Crystal; Space group; Method; Narrowing of the HSE06 offset between the smallest direct gap and the bandgap at +1% volumetric strain [meV]
CaCuAs; P4/nmm; derived from HSE06 under pressure (with r2SCAN's cells and pressures); 2